dissociation of adsorbed HCl into adsorbed Cl and H on Mo(110) with 10.7 preadsorbed O atoms per nm², slab area 1.12 × 10⁻¹⁴ cm² per cell by rev-vdW-DF2 (remark: this method missed its lab check on clean surfaces' barriers; the layer has a lower arrangement that the search missed; any barrier to entering the layer is left out; the saddle is mainly another motion than the bond's breaking) → energy of the transition state relative to the gas-phase reactant -0.19 eV
reaction Ru(EtCp)(dmpd)* → Ru(cyclo[C(CHCH3)CHCHCHCH])(dmpd)* + H* on Ru(0001), dmpd: 2,4-dimethylpentadienyl by optB88-vdW//rev-vdW-DF2 (remark: the same calculation in rev-vdW-DF2 missed its lab check) → energy of the transition state relative to the gas-phase reactant -1.06 eV
dissociation of SiH3N(C(CH3)(NCH3))(CH3)* into Me-amd* and SiH3* on Rh(111), Me-amd: N,N'-dimethylacetamidinate by rev-vdW-DF2 (remark: this method missed its lab check; it probably has a faster way to split; only an estimate, as no saddle converged; a reactant or product has no intact minimum) → energy of the transition state relative to the gas-phase reactant -0.53 eV